Tm3Fe5O12 (Ia-3d): calculated and measured properties

Density: calculated: r²SCAN+U+rVV10 7.08 g/cm³ | lab: 6.95 g/cm³ (garnet, X-ray density); 6.94 g/cm³ (garnet, X-ray density); 6.946 g/cm³ (garnet)